DFT results

Task: estimate the GGA-PBEsol result for the (10-10) surface of HfPt2O6 (P-31m) (13.5 Å film).
Answer: surface energy per unit area 2.54 J m-2

Task: estimate the r²SCAN result for the (100) surface of Nb3WMo2 (Cmmm) (4.5 Å film) (remark: doubtful: the cells may differ in a second way, such as a distortion that only some of them made, so their differences needn't come from the stated change).
Answer: surface energy per unit area 2.75 J m-2

Q: What does LDA give for the (100) ordered Sn0.5Ge0.5Te surface (Fdd2, No. 43) (6.5 Å thick layer) (remark: doubtful: it includes the strain energy of another functional's geometry)?
A: The surface energy per unit area is 0.53 J m-2.

Task: estimate the r²SCAN result for the (010) VRbCl6 surface (C2/m, No. 12) (13.8 Å thick layer).
Answer: surface energy per unit area 0.06 J m-2

Task: estimate the PET-OMat-S (machine-learned potential) result for the (11-20) Al3Cu2Co surface (P3m1, No. 156) (4.1 Å thick layer).
Answer: surface energy per unit area 1.46 J m-2

Q: What does HSE06 give for the (110) surface of PdAu2Sn2Sb2 (C2/m) (7.9 Å film) (remark: doubtful: it includes the strain energy of another functional's geometry)?
A: The surface energy per unit area is 0.57 J m-2.

Task: estimate the r²SCAN+rVV10+SOC result for the (100) surface of Hf2Al (I4/mcm) (10.1 Å film) (remark: doubtful: it includes the strain energy of another functional's geometry).
Answer: surface energy per unit area 2.41 J m-2

Task: estimate the SG4 result for the (001) AuLa2 surface (Pnma, No. 62) (4.7 Å thick layer) (remark: doubtful: it includes the strain energy of another functional's geometry).
Answer: surface energy per unit area 0.84 J m-2

Task: estimate the PET-OMAD-S (machine-learned potential) result for the (010) surface of NaHClBr (Cm) (4.4 Å film).
Answer: surface energy per unit area 0.10 J m-2

Task: estimate the LDA result for the (110) surface of Ti3Cu2 (I4/mmm) (6.5 Å film) (remark: doubtful: it includes the strain energy of another functional's geometry).
Answer: surface energy per unit area 2.02 J m-2

Q: What does HSE12s give for the (110) surface of TiNbV (P4/nmm) (6.7 Å film) (remark: doubtful: it includes the strain energy of another functional's geometry)?
A: The surface energy per unit area is 2.30 J m-2.

Task: estimate the LDA result for the (100) PtTl2Cl5Br surface (I4mm, No. 107) (10.4 Å thick layer) (remark: doubtful: it includes the strain energy of another functional's geometry).
Answer: surface energy per unit area 0.17 J m-2

Q: What does WC give for the (110) ordered LaP0.5As0.5 surface (P4/mmm, No. 123) (9.1 Å thick layer) (remark: doubtful: it includes the strain energy of another functional's geometry)?
A: The surface energy per unit area is 0.72 J m-2.

Q: What does MACE-MPA-0 (machine-learned potential) give for the (010) ordered Rb0.5K0.5PtO2 surface (Amm2, No. 38) (7.1 Å thick layer)?
A: The surface energy per unit area is 0.20 J m-2.

Q: What does r²SCAN give for the (11-20) Pt3Co surface (R-3m, No. 166) (5.4 Å thick layer)?
A: The surface energy per unit area is 2.14 J m-2.

Q: What does SevenNet-l3i5 (machine-learned potential) give for the (100) Au3V surface (P4/nmm, No. 129) (4.7 Å thick layer)?
A: The surface energy per unit area is 1.26 J m-2.